DFT results

low-density non-crystalline InGaZnO4 (mass density 4.75 g/cm³), O atom (bonded to 3 In at 2.12 to 2.38 Å), defect-free, quenched sample 3 by LAK on r2SCAN geometries (remark: such values missed their lab check; a learned potential made the glass) -> NQCC C_Q for ¹⁷O 5.13 MHz